monoclinic HfO2(001) after fluorination, with 7.6 F atoms/nm² in bridge sites, F atom (bonded to Mo; F-Mo 1.83 Å) of intact adsorbed MoF6, at a coverage of 0.95/nm²
functional: PBEsol ΔSCF on r2SCAN+rVV10 geometries
remark: its lab check passed, but had no case like this; one of several forms of this termination; the surface is metastable, as it has a lower form; partly dissociated, with a bond stretched by over 18%; at best metastable, as a reacted form is lower; less sure, as electrons probably drifted into a level that the hole pulls down
F 1s BE (vs. E_vac of the adsorbate-free surface, one-point calibration to experiment): 691.01 eV